Simulation summary

reconstructed bare β-Ga2O3(010), recoil ejection of O from the surface, PKA: O with 3 O–Ga bonds to the surface, depth from topmost atom: 1.53 Å, E_PKA = 8.658 eV, direction: outward normal, cell: 1.37 nm², temperature: 0 K, one trajectory | r²SCAN molecular dynamics | potential energy change at 5.49 fs 2.17 eV | potential energy change at 12.27 fs 3.93 eV | potential energy change at 21.73 fs 5.30 eV | potential energy change at 36.92 fs 6.78 eV | potential energy change at 56.79 fs 7.49 eV | potential energy change at 77.79 fs 7.29 eV
Si(111) surface terminated by one H per top-layer Si, after replacement of 7.8 per nm² of the H by F, one impact of a neutral 50 eV Ar atom, normal incidence, aimed 0.1 Å from the highest Si atom, on a line passing 0.10 Å from an F 1.6 Å above the top and 0.10 Å from an Si at the top, slab at 0 K, depths below the host's highest atom, negative above it | r²SCAN molecular dynamics (remark: one trajectory, not a mean) | potential energy change at 0.8 fs -0.01 eV | potential energy change at 5 fs 0.14 eV | potential energy change at 9.2 fs 2.09 eV | potential energy change at 13.5 fs 13.15 eV | potential energy change at 17.2 fs 23.20 eV | potential energy change at 20.7 fs 24.84 eV
initially clean W(110) with 1.2 H atoms added per nm², recoil ejection of W from the surface, kick along the outward normal to W, 10 W-W and 1 W-H bonds to the surface, 1.10 Å below the highest atom, 0.85 nm² cell at 0 K, one trajectory at 11.1 eV recoil | r²SCAN molecular dynamics | potential energy change at 16.19 fs 1.19 eV | potential energy change at 31.59 fs 2.70 eV | potential energy change at 49.19 fs 4.31 eV | potential energy change at 71.19 fs 6.21 eV | potential energy change at 95.39 fs 7.68 eV | potential energy change at 125.19 fs 8.88 eV
reconstructed m-HfO2(001) (initially bare) with 2.8 per nm² of O→2 F substitutions, recoil ejection of HfF2 from the surface, outward-normal kick to the whole HfF2 group incl. shared ligands, 4 Hf-O and 2 F-Hf bonds to the surface, Hf 1.21 Å below the highest atom, 1.06 nm² cell, 0 K, one trajectory, 21.6 eV recoil | r²SCAN molecular dynamics | potential energy change at 13.4 fs 2.18 eV | potential energy change at 24.27 fs 4.18 eV | potential energy change at 38.31 fs 6.58 eV | potential energy change at 55.64 fs 9.03 eV | potential energy change at 73.23 fs 10.60 eV | potential energy change at 92.89 fs 11.68 eV
reconstructed amorphous SiO2 with free OH, plus 5.5 HF per nm², recoil ejection of SiF2 from the surface, single trajectory, recoil energy 19.89 eV, whole SiF2 group kicked along the outward surface normal, 2 Si–O bonds to the surface, group's Si atom 2.10 Å below the topmost atom, 1.45 nm² cell, 0 K | r²SCAN molecular dynamics (remark: a learned potential made the glass) | potential energy change at 7.09 fs 2.16 eV | potential energy change at 14.27 fs 4.62 eV | potential energy change at 22.92 fs 7.06 eV | potential energy change at 32.37 fs 9.04 eV | potential energy change at 44.34 fs 10.45 eV | potential energy change at 57.84 fs 10.83 eV
a-Si3N4 with F and NH after structural rearrangement, one impact of a neutral 50 eV Ar atom, off-normal angle 30°, line of incidence missing N at 1.0 Å below the top by 0.63 Å and H at 0.8 Å below the top by 1.27 Å, substrate at 0 K, z measured downward from the highest host atom, z < 0 above | r²SCAN molecular dynamics (remark: one trajectory, not a mean; a learned potential made the glass) | potential energy change at 0.8 fs 0.00 eV | potential energy change at 5 fs 0.07 eV | potential energy change at 9.2 fs 0.30 eV | potential energy change at 13.4 fs 0.89 eV | potential energy change at 17.7 fs 3.31 eV | potential energy change at 22.2 fs 11.50 eV
initially bare Cu(111), then modified (added H: 18.2 per nm²), recoil ejection of Cu from the surface, kick along the outward normal to the Cu atom, which has 9 Cu-Cu and 3 Cu-H bonds to the surface and lies 0.85 Å below the highest atom, 0.66 nm² cell at 0 K, one trajectory after a recoil of 5.688 eV | r²SCAN molecular dynamics | potential energy change at 13.95 fs 0.30 eV | potential energy change at 24.95 fs 0.72 eV | potential energy change at 38.15 fs 1.42 eV | potential energy change at 53.55 fs 2.36 eV | potential energy change at 71.15 fs 3.48 eV | potential energy change at 93.15 fs 4.48 eV